Computed values

In2Al (Fddd), neutral aluminum on the indium site (13-fold site), 36-atom host supercell | DFT (LDA) | near-Fermi-level density of states (DOS, window half-width ≈ 0.4 eV): 0.448 states/eV per atom
SrFe2NAs (Cmcm), nickel dopant on an arsenic site, on 1 of 6 sublattice sites | DFT-r2SCAN | near-Fermi-level density of states (DOS, window half-width ≈ 0.4 eV): 0.558 states/eV per atom | DOS spin polarization near E_F: -24.27 % | net spin magnetization integrated over the cell: 39 μ_B | highest spin magnetic moment among all atomic sites: 2.973 μ_B
Pd12CuSb3 (P4/mmm), neutral Pd vacancy (site 1 of 5), 32-atom cell | r²SCAN+SOC | near-Fermi-level density of states (DOS, window half-width ≈ 0.4 eV): 0.423 states/eV per atom
YZrN2 (P4/mmm), neutral zirconium on the yttrium site, 32-atom host supercell | DFT-HSE06 | near-Fermi-level density of states (DOS, window half-width ≈ 0.4 eV): 0.215 states/eV per atom
LaCu2GeSi (I4mm), antimony dopant on a silicon site, on 1 of 5 sublattice sites | DFT-HSE06 | near-Fermi-level density of states (DOS, window half-width ≈ 0.4 eV): 0.194 states/eV per atom
MnGaGe (P4/nmm) | WC | near-Fermi-level density of states (DOS, window half-width ≈ 0.4 eV): 0.610 states/eV per atom | DOS spin polarization near E_F: -33.15 % | highest spin magnetic moment among all atomic sites: 1.900 μ_B [measured: ordered moment 1.66 μB (Cu2Sb type, for Mn, M(I) site)]
Hf7C2N5 (I4/mmm), Ti substituting for Hf (site 3 of 4), 7.14% Ti | HSEsol (remark: doubtful) | near-Fermi-level density of states (DOS, window half-width ≈ 0.4 eV): 0.210 states/eV per atom
BaFe2C2 (I4/mmm), neutral Fe vacancy, 25-atom cell | DFT-HSE06 | near-Fermi-level density of states (DOS, window half-width ≈ 0.4 eV): 0.301 states/eV per atom
TaMo (I4/mmm), niobium dopant on a tantalum site (8-fold site), on 1 of 16 sublattice sites | OFR2 | near-Fermi-level density of states (DOS, window half-width ≈ 0.4 eV): 0.675 states/eV per atom
ordered NbSe1.5Te0.5 (P-6m2), arsenic dopant on a tellurium site, on 1 of 6 sublattice sites | EV93 | near-Fermi-level density of states (DOS, window half-width ≈ 0.4 eV): 0.770 states/eV per atom
Ca5Ir3O12 (P-62m), hydrogen dopant on an oxygen site (5-fold site), on 1 of 24 sublattice sites | BEEF-vdW (remark: doubtful: the average over energy may be far from the value at the Fermi level itself, and can even change the other way) | near-Fermi-level density of states (DOS, window half-width ≈ 0.4 eV): 0.506 states/eV per atom
CaCu6O8 (Fm-3m) | PBEsol+U | near-Fermi-level density of states (DOS, window half-width ≈ 0.4 eV): 0.445 states/eV per atom